Calculated properties

formula, symmetry, system, functional, remark, "dislocation binding energy for a Fermi level 0.05 eV above the valence band maximum, positive if attractive [eV]", "dislocation binding energy for a Fermi level 3.5 eV above the valence band maximum, positive if attractive [eV]"
carbon (C), #227, "B interstitial at the Lomer dislocation, Burgers vector 1/2⟨110⟩, line along ⟨110⟩, glide plane (001), core structure: 5/7 ring, one defect per 10.1 Å of line", r²SCAN, this method missed its lab check in Si; the crystal between the cell's cores is strongly sheared, 6.29, 7.91